DFT results

crystal; space group; system; theory; E(5+/3+) - E_VBM [eV]; E_CBM - E(5+/3+) [eV]; E(3+/2+) - E_VBM [eV]; E_CBM - E(3+/2+) [eV]; E(2+/+) - E_VBM [eV]; E_CBM - E(2+/+) [eV]
zircon-type YAsO4; I41/amd; interstitial As; DD-RSH-CAM; 2.51; 5.65; 3.96; 4.19; 3.96; 4.19